{"formula": "a Zn vacancy near the interface of amorphous HfO2 on amorphous InGaZn4O7", "case": "2.2 Å into the amorphous InGaZn4O7 from interface 1", "xc": "r²SCAN", "remark": "one site in one model; the glass itself may hold the carrier; the defect moves or rebonds away from this site; includes a wider rearrangement of the stack; a lower state of another sort isn't counted; the same calculation in HSE06 missed its lab check", "trap energy ET − EV for the +1/-2 transition, with respect to the a-InGaZn4O7 valence band [eV]": 0.42}
{"formula": "O_i point defect near the interface of a-Al2O3 on a-InGaZn4O7", "case": "4.3 Å into the amorphous InGaZn4O7 from interface 1, bonded to 1 Ga + 1 In + 2 Zn at charge 0, bonded to 2 Al + 1 In + 1 Zn at charge -2", "xc": "TASK", "remark": "one site in one model; a metastable level in HSE06; the glass itself may hold the carrier; includes a wider rearrangement of the stack; not converged with the cell's size; its depth differs with its charge; the same calculation in HSE06 missed its lab check", "trap energy ET − EV for the -1/-2 transition, with respect to the a-InGaZn4O7 valence band [eV]": 0.08}